Simulation summary

HSE06 hybrid DFT run on Hg2CuTi-type CoGaMn2, (110) face, 4.0-Å-thick slab finished: work function φ = 3.89 eV
DFT (PBEsol) run on TaNb2Mo3 (space group Amm2), (110) surface, 7.8 Å film finished: work function φ = 3.95 eV